Calculated properties

HSE06 gives Ag2ZnSiSe3S in P1, triclinic an enthalpy of mixing ΔH_mix from the I-4 end members Ag2ZnSiSe4 and Ag2ZnSiS4 of 3.512 meV/atom.